Calculated properties

initially bare cubic TaN(100), after replacing 7.8 N per nm² by 2 O each, 0.77 nm² cell; r²SCAN+rVV10 (remark: a rebuilt layer, which a real surface needn't reach; from a provisional projection; r2SCAN+rVV10's magnetism here may be an artefact; the slab may be too thin; the starting surface has a lower form); mean ICOHP of the intact back bonds to N before the modification (surface Ta bonded to 1 O of the added atoms): -3.33 eV; mean ICOHP of the intact back bonds to N after the modification (surface Ta bonded to 1 O of the added atoms): -3.52 eV
gas-phase dissociative electron attachment e⁻ + ScH(tBu)2 → Sc(tBu)2 + H⁻; PBE0-D3(BJ)//ωB97X-D3(BJ) (remark: not checked against measurements); thermochemical threshold energy at 0 K: 2.51 eV
layered hexagonal Al0.75Sc0.25N alloyed with Zn and Zr (2.08% and 2.08% of the cation sublattice, respectively), flat layers imposed, stress-free, one quasi-random Al34Sc12ZrZnN48 cell; DFT-LDA (remark: not checked against measurements); lattice constant a: 3.384 Å; lattice constant c: 4.235 Å
HCOOH(ads) → COOH(ads) + H(ads) on Mo(110) at an O precoverage of 6.2 nm⁻², 1.12 nm² cell; RPBE//rev-vdW-DF2 (remark: the barrier may be too high, as the path starts above the reactants' lowest state; the layer rearranges into a higher form than its reference, and a lower one may exist); activation barrier from the adsorbed reactant: 0.35 eV